DFT results

DFT-HSE06 gives an Al–P defect pair (Al_Si–P_Si) in 4H-SiC a binding energy (positive if they attract) (Fermi level at the valence band's top) of 0.33 eV, a binding energy (positive if they attract) (Fermi level at mid-gap) of 0.50 eV, a binding energy (positive if they attract) (Fermi level at the conduction band's bottom) of 0.50 eV and a binding energy (positive if they attract) (between neutral defects) of 3.47 eV.
r²SCAN with HSE06 band edges gives Si on B's site in Al2Sn(BO3)2F2 (I41/amd) (in the growth that favours it most) a formation energy with Fermi level in mid gap of 3.00 eV.
DFT-HSE06 predicts that orthorhombic ordered ZnSn₀.₅Ge₀.₅N₂ (120) (Pmn2₁, orthorhombic) (terminated by ZnN over Sn, N and ZnN, from the bulk band edges) has an ionization energy of 5.61 eV.
DFT-r2SCAN predicts that the (101̄10) face of rhombohedral Ti₄CrC₅ (titanium chromium carbide) (R3̄m, rhombohedral) (terminated by Ti₄CrC₅ over Ti₄CrC₅) has a moment within spheres of topmost atoms (Cr) of 0.98 μB.
r²SCAN+rVV10 gives the (010) face of xilingolite (Bi₂Pb₃S₆) (terminated by Bi2Pb3S6 over Bi2Pb3S6, from the bulk band edges) an electron affinity of 4.19 eV.
r²SCAN with HSE06 band edges gives a Se monovacancy (V_Se) in stannite SnZnCu₂Se₄ (growth conditions giving the lowest defect formation energy) a formation energy with Fermi level in mid gap of 1.37 eV.
r²SCAN with HSE06 band edges gives a substitutional Ce impurity at the Cd site (Ce_Cd) in rhombohedral Ga₄CdAs₄S (R3m, rhombohedral) (growth conditions giving the lowest defect formation energy) (remark: further charges may be stable) a formation energy with Fermi level at valence band top (charge +2) of 1.94 eV and a formation energy with Fermi level at valence band top (charge +1) of 1.37 eV.
DFT-r2SCAN predicts that the (201̄) face of monoclinic BiO₂ (bismuth oxide) (C2/c, monoclinic) (terminated by a half-occupied layer of Bi over 2 O) has a surface energy of 0.81 J/m².
r²SCAN+rVV10 with HSE06 band edges gives W on S's site in 2H-WS2 (P63/mmc) a zero phonon line (electron capture at charge +1) of 0.85 eV, a relaxation energy (electron capture at charge +1) of 0.06 eV, an emission peak if radiative (electron capture at charge +1) of 0.79 eV and an emission width at 300 K (electron capture at charge +1) of 0.13 eV.
DFT-HSE06 predicts that rhombohedral KPO₂NH (112̄0) (R3̄, rhombohedral) (terminated by K over O, from the bulk band edges) has an ionization energy of 6.83 eV.
DFT-r2SCAN gives the copper–antimony anti-site defect pair in tetragonal BaCu₂Sb₂ (barium copper antimonide) (I4/mmm, tetragonal) (charge: 0) an energy to exchange two nearby atoms of 1.65 eV.
r²SCAN+rVV10 with HSE06 band edges predicts that a Ga monovacancy (V_Ga) in monoclinic GaAlTe₃ (gallium aluminum telluride) (Cc, monoclinic) (growth conditions giving the lowest defect formation energy) has a formation energy with Fermi level in mid gap of 1.25 eV.